Simulation summary

| formula | symmetry | case | theory | result | expt. |
|---|---|---|---|---|---|
| Ge2Al2S5 | P-3m1, trigonal | - | HSE03 | calculated energy gap 0.0 eV | - |
| zirconium molybdate | P-3m1, trigonal | at a pressure of 3 GPa | rev-vdW-DF2 | mass per unit volume 4.673 g cm⁻³; mean NN distance 1.793 Å; shortest Mo–neighbor distance in the first coordination shell 1.719 Å; d_max from Mo to its first coordination shell 1.795 Å; relative change in volume ΔV/V0 -18.16 % | ZrMo2O8 (monoclinic, C2/c) at ambient pressure: density 4.771 g/cm³ (powder, X-ray density, X-ray diffraction) |